DFT results

## C in fcc Rh: grain-boundary diffusion, Σ9 (114)[1-10] symmetric tilt
DFT (r2SCAN) results
remark: this method missed its lab check
migration barrier of the interstitial C (along [1-10]): 0.78 eV
migration barrier of the interstitial C (along [22-1]): 1.90 eV

## carbon diffusion along the CSL heterointerface of Ir(111) and N-terminated TaN(0001) in the WC structure, matched at 16:13 surface cells, rotated by 13.9°, TaN strained by 2.7% and 2.7%
DFT (r2SCAN) results
remark: this method missed its lab check; an idealized interface
migration barrier of the interstitial C (along [-101]): 1.12 eV
migration barrier of the interstitial C (along [1-21]): 1.12 eV

## C diffusion along the Σ11 (113)[1-10] symmetric tilt grain boundary in fcc Ir
DFT-PBEsol results
remark: the same calculation in r2SCAN missed its lab check
migration barrier of the interstitial C (along [1-10]): 1.26 eV
migration barrier of the interstitial C (along [33-2]): 1.39 eV

## C diffusion along the (21-31) twin boundary in hcp Ru
RPBE results
remark: the same calculation in r2SCAN missed its lab check
migration barrier of the interstitial C (along [-12-1-3]): 0.38 eV
migration barrier of the interstitial C (in the plane, perpendicular to [-12-1-3]): 1.20 eV